DFT results

non-crystalline SiO2 with 4.1 surface OH groups per square nanometer, reaction Ru(tmm)(CO)3 → Ru(tmm)(CO)2* + CO (Ru(tmm)(CO)3 = tricarbonyl(trimethylenemethane)ruthenium) at a full inhibitor layer of octylphosphonic acid (bound by OctPO3H2 + OH* → PC8H18O3* + H2O; 4.1 per nm²), less one molecule per cell,, 1.45 nm² surface unit cell, gas-phase pressure of 10 Pa | transition-state theory on ωB97M-V//r2SCAN+rVV10 (remark: not checked against measurements; a higher saddle may lie on the way; from a constrained structure, not a true saddle; one patch of a glass that a learned potential made; the reference layer relaxed to a lower form; the separated products may be too high; the slab has a lower form; with estimated vibrations) | log10 of the net rate per site in s⁻¹, ignoring competing reactions (150 °C): -22.3 | log10 of the net rate per site in s⁻¹, ignoring competing reactions (250 °C): -18.4 | log10 of the net rate per site in s⁻¹, ignoring competing reactions (350 °C): -15.7
non-crystalline HfO2 with 6.7 surface OH groups per square nanometer, reaction O-[C3H9Si]* + Hf(OiPr)4 → O-Hf(OiPr)3* + [C3H9Si]OiPr (Hf(OiPr)4 = tetraisopropoxohafnium) at a full inhibitor layer of (dimethylamino)trimethylsilane (bound by SiMe3(NMe2) + H* → SiC3H9* + C2H7N; 2.5 per nm²), less one molecule per cell,, 1.19 nm² surface unit cell, gas-phase pressure of 10 Pa | transition-state theory on rev-vdW-DF2//r2SCAN+rVV10 (remark: not checked against measurements; an upper limit; one patch of a glass that a learned potential made; with estimated vibrations) | log10 of the net rate per site in s⁻¹, ignoring competing reactions (150 °C): 4.1 | log10 of the net rate per site in s⁻¹, ignoring competing reactions (250 °C): 4.1 | log10 of the net rate per site in s⁻¹, ignoring competing reactions (350 °C): 4.0
bare Cu(111) surface, (benzene)(1,3-cyclohexadiene)ruthenium adsorbed on a full inhibitor layer of butanethiol (bound by BuSH → C4H9S* + ½ H2; 6.1 per nm²), simulation cell cross-section 1.48 nm² | r2SCAN+rVV10 (remark: not checked against measurements) | molecular adsorption energy (negative if bound): -0.38 eV
bare Co(0001) surface, reaction [C2H5O]* + MoCl5 → Cl* + [C2H5O]MoCl4* at a full inhibitor layer of ethanol (bound by EtOH → C2H5O* + ½ H2; 5.4 per nm²), less one molecule per cell,, 1.47 nm² surface unit cell, gas-phase pressure of 10 Pa | transition-state theory on r2SCAN+rVV10 (remark: not checked against measurements; from a constrained structure, not a true saddle; the product can fall back, so it assumes a further step that takes 1 s; the reference layer relaxed to a lower form; with estimated vibrations) | log10 of the net rate per site in s⁻¹, ignoring competing reactions (250 °C): 0.6 | log10 of the net rate per site in s⁻¹, ignoring competing reactions (400 °C): 1.8 | log10 of the net rate per site in s⁻¹, ignoring competing reactions (550 °C): 1.5
H-terminated Si0.5Ge0.5(100)-(2×1) (one H per dimer atom), reaction Ge-H* + PH2(tBu) → Ge-PH2* + isobutane (PH2(tBu) = (tert-butyl)phosphine), simulation cell cross-section 1.22 nm² | rev-vdW-DF2//r2SCAN+rVV10 (remark: not checked against measurements; one random arrangement of the alloy) | reaction energy (from the separated reactants to the adsorbed products): -0.99 eV | reaction energy (from the separated reactants to the separated products): -0.80 eV | desorption energy of the gaseous product: 0.19 eV
bare Ru(0001) surface, reaction TiBr4 → TiBr4* (between the inhibitors) at a full inhibitor layer of butanethiol (bound by BuSH → C4H9S* + ½ H2; 5.7 per nm²), less one molecule per cell,, simulation cell cross-section 1.57 nm² | optB88-vdW//r2SCAN+rVV10 (remark: not checked against measurements; the inhibitors move aside, over an unknown barrier; the top may be a constrained point on the way into the layer) | transition-state energy (relative to the separated reactants): 0.15 eV
bare Mo(110) surface, reaction [C4H12O3Si]* + Mo(CO)6 → [C4H12O3Si]Mo(CO)5* + CO at a full inhibitor layer of butyltrihydroxysilane (bound by Si(nBu)(OH)3 → SiC4H11O3* + ½ H2; 5.2 per nm²), less one molecule per cell,, simulation cell cross-section 1.54 nm² | optB88-vdW//r2SCAN+rVV10 (remark: not checked against measurements; from a constrained structure, not a true saddle; the reference layer relaxed to a lower form) | transition-state energy (relative to the separated reactants): 4.30 eV | activation barrier (from the adsorbed state): 4.95 eV
bare Si-Co-Si-terminated CoSi2(111) surface, tetrakis(dimethylamido)hafnium adsorbed on a full inhibitor layer of aniline (bound by aniline → C6H6N* + H*; 3.6 per nm²), less one molecule per cell,, simulation cell cross-section 1.10 nm² | transition-state theory on optB88-vdW//r2SCAN+rVV10 (remark: not checked against measurements; with estimated vibrations) | Arrhenius activation energy of molecular desorption (250 °C): 1.10 eV | log10 of the rate constant of molecular desorption in s⁻¹ (150 °C): 6.0 | log10 of the rate constant of molecular desorption in s⁻¹ (250 °C): 8.5 | log10 of the rate constant of molecular desorption in s⁻¹ (350 °C): 10.2
Si(100)-(2×1) with two Cl per dimer, one on each dimer atom, bis(cyclopentadienyl)ruthenium adsorbed, simulation cell cross-section 1.18 nm² | r2SCAN+rVV10 | change in the cell's dipole moment on adsorption (positive if its positive end points outward): 0.15 e Å | zero-point correction to the adsorption energy: 0.03 eV | harmonic entropy of adsorption (250 °C, 1 bar): -162 J/(mol K)
TiN (100), bare, reaction [C4H9S]* + Mo(CO)6 → [C4H9S]Mo(CO)5* + CO at a full inhibitor layer of butanethiol (bound by BuSH → C4H9S* + ½ H2; 5.6 per nm²), less one molecule per cell,, simulation cell cross-section 1.78 nm² | rev-vdW-DF2//r2SCAN+rVV10 (remark: not checked against measurements; an unconfirmed saddle; the reference layer relaxed to a lower form) | transition-state energy (relative to the separated reactants): 2.55 eV | activation barrier (from the adsorbed state): 2.87 eV
amorphous Si3N4 with 4.3 NH2 and 4.3 NH per nm², carrying the product of N-H* + Ru(dmpd)2 → N-Ru(dmpd)* + Hdmpd, H2 adsorbed, simulation cell cross-section 1.16 nm² | optB88-vdW//r2SCAN+rVV10 (remark: not checked against measurements; one patch of a glass that a learned potential made; the precursor's own reaction is doubtful; the slab has a lower form) | molecular adsorption energy (negative if bound): -0.07 eV
bare W(110), MoO2Br2 adsorbed on a full inhibitor layer of butanethiol (bound by BuSH → C4H9S* + ½ H2; 6.1 per nm²), less one molecule per cell,, 1.48 nm² cell, gas at 10 Pa | transition-state theory on rev-vdW-DF2//r2SCAN+rVV10 (remark: not checked against measurements; it binds more strongly between the inhibitors; the adsorbed precursor is ionized, so this holds only at about one per cell; the reference layer relaxed to a lower form; with estimated vibrations) | log10 of the equilibrium fractional coverage by the intact molecule, ignoring reactions (400 °C): -7.4